RbNaMgO2 (C2/c), +1.5% biaxial strain in the (001) plane / GW (G0W0@HSE06) / calculated smallest direct gap: 5.342 eV